DFT results

We ran r2SCAN meta-GGA on Ar trapped at a vacancy of Hf in HfN in Fm-3m (Ar next to 6 N and 12 Hf) (remark: not checked against measurements; the small cell strains the interstitial, raising its energy) and found that its interstitial Ar–vacancy binding energy without zero-point correction (positive = attractive) is 7.99 eV and its E_bind(Ar_i–vacancy) incl. ZPE (attraction positive) is 8.00 eV.
We ran PBE0-D3(BJ)//ωB97X-D3(BJ) on gaseous GeCl3(NiPr2) (name: trichloro(diisopropylamino)germane) (remark: not checked against measurements; the ion is at best metastable) and found that its adiabatic ionisation potential (AIP) is 7.93 eV.